Calculated properties

| Compound | Case | Functional | Remark | ¹⁷O quadrupolar coupling constant C_Q [MHz] |
|---|---|---|---|---|
| amorphous InGaZnO4 | O atom (bonded to 2 In and 1 Ga; 2.82 Å from the defect) at an O vacancy holding one H (charge +1; as H on metal; the missing O was bonded to 2 Ga and 1 Zn; nearest metals Ga at 1.8 Å, Zn at 1.8 Å, Ga at 2.9 Å, Zn at 3.8 Å and Ga at 3.9 Å) | LAK on r²SCAN geometries | such values missed their lab check; a learned potential made the glass | 4.32 |